Computed values

At the PBEsol level, Sr<sub>3</sub>PtAl<sub>2</sub>InSn<sub>2</sub> (Amm2) shows a heat of formation of -0.61 eV/atom.